{"compound": "K2TlGa3F12", "space_group": "R-3m", "method": "r²SCAN", "number of 4s electrons per gallium atom in filled states": 0.4, "occupied Ga 4s band center relative to the valence band maximum [eV]": -6.89, "number of 4p electrons per gallium atom in filled states": 0.6, "occupied Ga 4p band center relative to the valence band maximum [eV]": -4.86, "number of 2p electrons per fluorine atom in filled states": 5.6, "occupied F 2p band center relative to the valence band maximum [eV]": -3.27}
{"compound": "KNa2AgBr4", "space_group": "Cmcm", "method": "r2SCAN+rVV10", "number of 3p electrons per potassium atom in filled states": 6.0, "occupied K 3p band center relative to the valence band maximum [eV]": -12.43, "number of 4d electrons per silver atom in filled states": 9.9, "occupied Ag 4d band center relative to the valence band maximum [eV]": -2.12, "number of 4p electrons per bromine atom in filled states": 5.7, "occupied Br 4p band center relative to the valence band maximum [eV]": -1.58}
{"compound": "GdCuO3", "space_group": "Pnma", "method": "r²SCAN", "number of 2p electrons per oxygen atom in filled states": 4.9, "occupied O 2p band center relative to the valence band maximum [eV]": -2.43}
{"compound": "C24H16Cd2N14O6", "space_group": "P-1", "method": "r2SCAN+rVV10", "number of 2p electrons per nitrogen atom in filled states": 3.2, "occupied N 2p band center relative to the valence band maximum [eV]": -4.66, "number of 1s electrons per hydrogen atom in filled states": 0.7, "occupied H 1s band center relative to the valence band maximum [eV]": -6.13}
{"compound": "BaIn2Se4", "space_group": "Cccm", "method": "r2SCAN+rVV10", "number of 5p electrons per barium atom in filled states": 6.0, "occupied Ba 5p band center relative to the valence band maximum [eV]": -12.09, "number of 5s electrons per indium atom in filled states": 1.0, "occupied In 5s band center relative to the valence band maximum [eV]": -5.37, "number of 5p electrons per indium atom in filled states": 1.6, "number of 4p electrons per selenium atom in filled states": 4.8}
{"compound": "ordered Ba0.5Sr0.5GaAl", "space_group": "P4mm", "method": "r²SCAN", "number of 3p electrons per aluminum atom in filled states": 2.1, "mean energy of the filled aluminum 3p states measured from the Fermi level [eV]": -3.62}
{"compound": "SrMn2(PO4)2", "space_group": "R-3", "method": "r2SCAN+U", "number of 3d electrons per manganese atom in filled states": 5.2, "occupied Mn 3d band center relative to the valence band maximum [eV]": -2.16, "number of 3p electrons per phosphorus atom in filled states": 1.1, "occupied P 3p band center relative to the valence band maximum [eV]": -5.77, "number of 2p electrons per oxygen atom in filled states": 5.1, "occupied O 2p band center relative to the valence band maximum [eV]": -3.57}
{"compound": "K3Ce2TiS6", "space_group": "C2/m", "method": "r2SCAN+rVV10", "number of 3p electrons per potassium atom in filled states": 6.0, "occupied K 3p band center relative to the valence band maximum [eV]": -14.70, "number of 5d electrons per cerium atom in filled states": 1.8, "number of 4f electrons per cerium atom in filled states": 1.2, "occupied Ce 4f band center relative to the valence band maximum [eV]": -0.33, "number of 3d electrons per titanium atom in filled states": 2.5}